DFT results

According to r²SCAN+rVV10, C4H6ClN3O4 [P21/c, monoclinic] has a convex hull distance ΔE_hull of 604 meV atom⁻¹, an atomisation energy per atom of 4.17 eV per atom and a mass per unit volume of 1.87 g cm⁻³.
According to r²SCAN+rVV10, BaSrPtSi [R3m, rhombohedral] has an atomic volume of 34.0 A^3/atom.
At the r²SCAN level, Zr2Au2Ga3 [Cmcm, orthorhombic] shows a Ga 4p PDOS per atom integrated over occupied states of 2.3 and a DOS-weighted average of E − EF over occupied Ga 4p states of -3.38 eV.
At the r²SCAN level, Ca2CuGa2 [C2/m, monoclinic] shows a R at λ = 450 nm of 55 %, a R at λ = 550 nm of 56 %, a R at λ = 633 nm of 61 % and a R at λ = 650 nm of 62 %.
According to r²SCAN, Y3Ir2PdIn2Sn [Amm2, orthorhombic] has a Sn 5p PDOS per atom integrated over occupied states of 2.8 and a DOS-weighted average of E − EF over occupied Sn 5p states of -3.10 eV.
According to r²SCAN+rVV10 shifted to the HSE06 gap, C8H12BiCu2I5N4 [P-1, triclinic] has an index of refraction at 589 nm almost perpendicular to the ab-plane of 2.09, a refractive index n at 9° from [010] (λ = 589 nm) of 2.11 and a refractive index at 589 nm for light polarized at 4° to a of 2.21.
According to r²SCAN, Er3BeCrS7 [P63, hexagonal] has a Vzz at the Be nucleus of 0.113 ×10²¹ V/m², an electric field gradient asymmetry η at the beryllium nucleus of 0.00, an absolute value of eQV_zz/h at the beryllium nucleus of 0.144 MHz, a maximum beryllium nuclear quadrupole resonance (NQR) frequency of 0.072 MHz, a Vzz at the Cr nucleus of -1.09 ×10²¹ V/m² and an electric field gradient asymmetry η at the chromium nucleus of 0.00.
At the r²SCAN level, K2TiH2F8 [P21/c] shows a K 3p PDOS per atom integrated over occupied states of 6.0, a centroid of the occupied K 3p PDOS (E_VBM = 0) of -8.85 eV, a Ti 3d PDOS per atom integrated over occupied states of 1.7, a centroid of the occupied Ti 3d PDOS (E_VBM = 0) of -2.48 eV, a H 1s PDOS per atom integrated over occupied states of 0.3 and a centroid of the occupied H 1s PDOS (E_VBM = 0) of -5.18 eV.
According to r²SCAN, Ba2Mn2S5 [C2/m] has a density-of-states mass of conduction electrons of 4.0 m₀, a Nc at room temperature of 2e+20 per cm³, an energy distance to the next-lowest conduction band with the same spin orientation of 0.16 eV, a valence-band hole effective mass of 0.63 m₀, a m*_DOS,h of 2.0 m₀ and a 300 K effective density of valence-band states NV of 6.9e+19 per cm³.
At the r²SCAN+rVV10 level, CH3O3PPb [R-3, rhombohedral] shows an average atomic basin volume of lead from Bader analysis of 24.5 Å3, an average atomic basin volume of hydrogen from Bader analysis of 7.3 Å3, an average atomic basin volume of carbon from Bader analysis of 12.7 Å3, an average atomic basin volume of phosphorus from Bader analysis of 3.4 Å3 and an average atomic basin volume of oxygen from Bader analysis of 15.8 Å3.
At the r²SCAN level, K2BaPbF6 [P21/c, monoclinic] shows a convex hull distance ΔE_hull of 67 meV atom⁻¹, an atomisation energy per atom of 4.31 eV per atom, a mass per unit volume of 4.35 g cm⁻³ and a formation energy per atom including spin-orbit coupling of -3.094 eV per atom.
At the r²SCAN level, Hf2NiSi2 [P4/mbm, tetragonal] shows an ε2^inter(3 eV) of 15 and an ε2^inter(5 eV) of 9.9.
According to r²SCAN, BaPtAu11 [C2/m, monoclinic] has a Vzz at the Ba nucleus of -2.43 ×10²¹ V/m², an electric field gradient asymmetry η at the barium nucleus of 0.20, an absolute value of eQV_zz/h at the barium nucleus of 13.9 MHz and a maximum barium nuclear quadrupole resonance (NQR) frequency of 6.99 MHz.
At the r²SCAN+rVV10 level, La6SnTe5 [C2/m, monoclinic] shows a G-modulus of 29.1 GPa, a Young's modulus of elasticity of 74.8 GPa, a Poisson's ratio of 0.28, a mass per unit volume of 6.44 g cm⁻³, a modulus of hydrostatic compression of 57.9 GPa and a universal anisotropy index (5G_V/GR + KV/KR − 6) of 3.1.
At the r²SCAN level, Y4Fe3Ga16 [P4/mmm] (remark: metallic, and in good metals electrons carry most of the heat) shows a K/G of 1.51, a longitudinal wave speed cL of 4.89 km/s, a transverse speed of sound of 2.90 km/s, an average sound speed v_avg of 3.21 km/s, a Debye temperature of 368 K and a minimum phonon thermal conductivity of 0.88 W/(m·K).
At the r²SCAN level, Ba2Pt [Fm-3m, cubic] shows a wavelength of the dip in R(λ) of 500 nm and a reflectance at the dip of 7 %.